Simulation summary

With PBEsol, we obtain for Cu at the Zn position in V$_{2}$Ir$_{3}$Zn intermetallic [P4/mmm] (1/4 substitution) a substitution energy E$_{sub}$ of 0.70 eV.
With PBEsol, we obtain for Mo at the Ta position in yttrium tantalum oxide Y$_{3}$TaO$_{7}$ [Cmcm] (1/4 substitution) a substitution energy E$_{sub}$ of 3.78 eV.
With PBEsol, we obtain for Ge at the Al position in TaAl intermetallic [I4$_{1}$/amd] (1/18 substitution) a substitution energy E$_{sub}$ of 0.02 eV.
With r2SCAN, we obtain for Bi substituting for In (next to 2 In and 10 Sr) in Sr7In3O2 [P2/m] (1 in 6) a substitution energy E$_{sub}$ of -0.77 eV.
Calculations on Re substituting for Si in Bi2Si3O9 [P63/m] (1 in 6) with LDA (remark: doubtful: it includes the strain energy of another functional's geometry) yield a substitution energy E$_{sub}$ of 6.83 eV.
Calculations on Mo at the Nb position (site 3 of 3) in CHfN$_{2}$Nb$_{3}$ [C2] (1/15 substitution) with optB88-vdW (remark: doubtful: it includes the strain energy of another functional's geometry) yield a substitution energy E$_{sub}$ of 0.92 eV.
Calculations on Sn substituting for Tl in Hf2TlC [P63/mmc] (1 in 8) with r2SCAN+SOC yield a substitution energy E$_{sub}$ of -0.49 eV.
With PBEsol, we obtain for Se at the S position (next to 1 Cu and 2 Pt) in lisiguangite (BiCuPtS$_{3}$) (1/24 substitution) a substitution energy E$_{sub}$ of 0.35 eV.